Simulation summary

Si2CGe (P3m1), +3% biaxial strain in the (0001) plane by PBEsol -> strain normal to the (0001) plane -1.024 %
Ge3BiGaTe6 (R3m, rhombohedral), under biaxial strain of -1.2% in the (0001) plane by rev-vdW-DF2 -> strain normal to the (0001) plane 1.449 %
InGa2N3 (R3), +1.2% biaxial strain in the (0001) plane by PBE -> strain normal to the (0001) plane -0.655 %
CaCo2Zn9 (P6/mmm, hexagonal), under biaxial strain of -2.4% in the (0001) plane by PBEsol -> strain normal to the (0001) plane 4.408 %
TiSiC2 (P3m1), -2% biaxial strain in the (0001) plane by PBE -> strain normal to the (0001) plane 2.090 %
delafossite CuRhO2 (R-3m), +2.4% biaxial strain in the (0001) plane by PBE -> strain normal to the (0001) plane -1.781 %
Ni3TeO6 (R3, rhombohedral), under biaxial strain of -1% in the (0001) plane by PBEsol -> strain normal to the (0001) plane 1.095 %
Ru2Co2NiSi10 (R3m, rhombohedral), under biaxial strain of +2% in the (0001) plane by r2SCAN -> strain normal to the (0001) plane -1.645 %
Zr3Si3N8 (R3, rhombohedral), under biaxial strain of +1.2% in the (0001) plane by r2SCAN -> strain normal to the (0001) plane -0.642 %
LaYO3 (P-3m1), -1.6% biaxial strain in the (0001) plane by LDA -> strain normal to the (0001) plane 1.937 %
GaAlN2 (P3m1, trigonal), under biaxial strain of +1.5% in the (0001) plane by PBE -> strain normal to the (0001) plane -0.699 %
rhombohedral perovskite LaAlO3, under biaxial strain of +2% in the (0001) plane by LDA -> strain normal to the (0001) plane -0.938 %